Q: What does HISS give for O-deficient site (V_O) with added S close to the a-Al₂O₃/a-InGaZnO₄ interface (0.7 Å into the a-InGaZnO₄ from interface 2) (remark: one site in one model; a lower structure may be missing; includes a wider rearrangement of the stack; an unsure charge correction; not checked against measurements)?
A: The energy released on binding a free S atom, with the Fermi level at the valence-band maximum of amorphous InGaZnO₄ is 7.56 eV and the dissociation energy for release of a free S atom, EF at midgap of a-InGaZnO₄ is 4.00 eV.

Q: What does r²SCAN give for a near-interfacial (V_O + S) defect in the a-Al₂O₃/bixbyite In₂O₃(001) heterostructure (0.1 Å into the a-Al₂O₃ from interface 1) (remark: one site in one model; a nearby site is lower; a lower state of another sort isn't counted; a lower structure may be missing; not checked against measurements)?
A: The energy released on binding a free S atom, with the defect in charge state +2 both before and after is 1.14 eV, the binding energy relative to an isolated S atom (positive when bound) with the Fermi level at the valence band maximum of bixbyite In₂O₃ is 1.14 eV, the E_bind(S) (isolated-atom reference, exothermic positive, EF at midgap of bixbyite In₂O₃) is 1.14 eV and the binding energy relative to an isolated S atom with the Fermi level at the conduction band minimum of bixbyite In₂O₃ (positive = bound) is 2.41 eV.